{"formula": "GaAlSTeSe", "sg": "P1", "case": "-1.5% (100) biaxial strain", "xc": "B3PW91", "energy at which optical absorption first reaches 10 per micrometre [eV]": 3.683, "reflectivity at 589 nm [%]": 19.87, "real refractive index (589 nm)": 2.608, "optical extinction coefficient at a wavelength of 589 nm": 0.000, "real refractive index (193 nm)": 2.788, "optical extinction coefficient at a wavelength of 193 nm": 2.113}
{"formula": "Ba3SnO4", "sg": "Amm2", "xc": "DFT (PBEsol)", "remark": "doubtful: two programs disagree under PBEsol", "me* [mₑ]": 1.05}
{"formula": "C30H15IN9", "sg": "P1", "xc": "r²SCAN+D3(BJ)", "calculated VBM–CBM gap [eV]": 0.16}
{"formula": "Nb4Mo", "sg": "R-3m", "xc": "PET-OMat-S (machine-learned potential)", "enthalpy of formation [eV/atom]": -0.04}
{"formula": "CaLiP", "sg": "P63/mmc", "xc": "PET-OMat-S (machine-learned potential)", "softest optical mode frequency at q = 0 (negative if unstable) [cm^-1]": 97.31}
{"formula": "InGa3NSb3", "sg": "P3m1", "xc": "r²SCAN-L", "electronic density of states near the Fermi level (within about 0.2 eV) [states/eV per atom]": 0.222}
{"formula": "Ta2NiMo6", "sg": "C2/m", "xc": "EAM (force field)", "softest optical mode frequency at q = 0 (negative if unstable) [cm^-1]": 113.5}
{"formula": "YCr2Si2", "sg": "I4/mmm", "case": "+2% (001) biaxial strain", "xc": "AM05", "electronic density of states near the Fermi level (within about 0.2 eV) [states/eV per atom]": 0.461, "max. atomic spin moment ms [μ_B]": 1.785, "E_strain [meV per atom]": 8.213, "⟨σ∥⟩ (tension positive) [GPa]": 4.147}
{"formula": "SiCl3", "sg": "R-3", "case": "sheared by +2.25% between the [1-100] and [11-20] axes", "xc": "DFT (LDA)", "calculated VBM–CBM gap [eV]": 4.93}
{"formula": "Ba3MgFe2O9", "sg": "P-3m1", "xc": "PET-OMat-S (machine-learned potential)", "softest optical mode frequency at q = 0 (negative if unstable) [cm^-1]": 78.19}
{"formula": "TiVPtS6", "sg": "Cm", "case": "-1% biaxial strain in the (010) plane", "xc": "r²SCAN+D3(BJ)", "longest Ti–X distance (X = first-shell neighbor) [angstrom]": 2.507, "out-of-plane strain normal to (010) [%]": 0.303}
{"formula": "RbNaRuF6", "sg": "P312", "xc": "DFT (r2SCAN)", "max. atomic spin moment ms [μ_B]": 1.334}